orthorhombic molybdenum mononitride (Pnma), vanadium diffusion by exchange with a vacancy, substituting for Mo, with an Mo vacancy partner, cell setting b < c < a by RPBE on r2SCAN geometries -> m_V, lowest-energy state 0.75 μ_B
orthorhombic nickel monosilicide (Pnma), vanadium interstitial migration, c > a > b by PBEsol on r2SCAN geometries -> V magnetic moment at the saddle point 0.08 μ_B